PW91 predicts that the (11-20) surface plane of WC-type TaN (10.2 Å film) has a DOS within ~0.2 eV of E_F of 0.418 states/eV per atom.
PBEsol+D3 predicts that a neutral P-on-Ga antisite defect (site 4 of 5) in InGa5P5Sb (space group P3m1, #156) (36-atom cell, from the pure elements) (remark: doubtful: it includes the strain energy of another functional's geometry) has a defect formation energy of 2.3 eV.